PrNdO₂(CN₂) [P3m1, #156] by r2SCAN → shortest C–N bond length 1.23 Å, shortest Nd–O bond length 2.35 Å, shortest Pr–O bond length 2.36 Å
C₃H₁₀Mn₂N₂Se₂ [Cmc2₁, #36] by HSE06 → calculated E_g^dir 3.98 eV